DFT results

crystal & symmetry & method & r2SCAN gap with SOC [eV] \\
\hline
Ra2PoO & P4/nmm & r2SCAN + spin-orbit coupling & 1.57 \\
CaY2HfO6 & R3 & r2SCAN + spin-orbit coupling & 5.24 \\